{"compound": "the reaction Rh(CH2CHCH2)3(g) + 3/2 H2(g) → Rh(s) + 3 CH3CHCH2(g)", "method": "RPBE//rev-vdW-DF2", "remark": "this method missed its lab check, putting depositions too far uphill", "electronic reaction energy [eV]": -2.39, "reaction free energy with each gas at 1 bar (200 °C) [eV]": -3.03, "reaction free energy with each gas at 1 bar (300 °C) [eV]": -3.21, "reaction free energy with each gas at 1 bar (400 °C) [eV]": -3.38}
{"compound": "reaction MoH2(EtCp)2(g) + 7 HCHO(g) → Mo(s) + 7 C2H2(g) + 7 CO(g) + 10 H2(g)", "method": "r²SCAN+rVV10//rev-vdW-DF2", "remark": "this method missed its lab check, putting depositions too far uphill", "electronic reaction energy [eV]": 21.90, "reaction free energy with each gas at 1 bar (200 °C) [eV]": 8.64, "reaction free energy with each gas at 1 bar (300 °C) [eV]": 6.36, "reaction free energy with each gas at 1 bar (400 °C) [eV]": 4.06}
{"compound": "reaction Ru(CH2CHCH2)2(cod)(g) + 6 HCHO(g) → Ru(s) + 7 C2H2(g) + 6 CO(g) + 10 H2(g)", "system": "cod: 1,5-cyclooctadiene", "method": "rev-vdW-DF2", "remark": "this method missed its lab check, putting depositions too far uphill", "electronic reaction energy [eV]": 19.42, "reaction free energy with each gas at 1 bar (200 °C) [eV]": 5.69, "reaction free energy with each gas at 1 bar (300 °C) [eV]": 3.35, "reaction free energy with each gas at 1 bar (400 °C) [eV]": 0.98}
{"compound": "reaction Ir(acac)(CO)2(g) + 1/2 chd(g) → Ir(s) + Hacac(g) + 1/2 C6H6(g) + 2 CO(g)", "system": "Hacac: acetylacetone (enol), acac: acetylacetonate, chd: 1,3-cyclohexadiene", "method": "r²SCAN+rVV10//rev-vdW-DF2", "remark": "this method missed its lab check, putting depositions too far uphill", "electronic reaction energy [eV]": 1.10, "reaction free energy with each gas at 1 bar (200 °C) [eV]": -0.46, "reaction free energy with each gas at 1 bar (300 °C) [eV]": -0.75, "reaction free energy with each gas at 1 bar (400 °C) [eV]": -1.03}
{"compound": "reaction MoF6(g) + 7 SiH2I2(g) → MoSi2(s) + 3/2 SiF4(g) + 7/2 SiI4(g) + 7 H2(g)", "method": "rev-vdW-DF2", "remark": "this method missed its lab check, putting depositions too far uphill", "electronic reaction energy [eV]": -8.08, "reaction free energy with each gas at 1 bar (200 °C) [eV]": -9.57, "reaction free energy with each gas at 1 bar (300 °C) [eV]": -9.84, "reaction free energy with each gas at 1 bar (400 °C) [eV]": -10.12}